| Formula | Space group | System | Theory | Result |
|---|---|---|---|---|
| Ti₂HfCN₂ | Imm2, No. 44 | Mo_Ti defect (site 2 of 2), 1 in 10 | PBEsol | lattice constant a 3.085 Å; lattice constant b 4.332 Å; lattice constant c 9.264 Å; mean distance from the doped site to its 6 nearest neighbours 2.206 Å; change in volume per atom 0.202 % |
| RuPtGeSi | P2₁, No. 4 | - | PBE | lattice constant a 4.865 Å; lattice constant b 4.831 Å; lattice constant c 4.892 Å; density 11.46 g/cm³; mean distance to the nearest neighbour 2.532 Å; β of the conventional cell 90.94 ° |